{"compound": "tetragonal AgSe₃", "space_group": "No. 123", "method": "r²SCAN+D3(BJ)", "theoretical band gap [eV]": 0.00}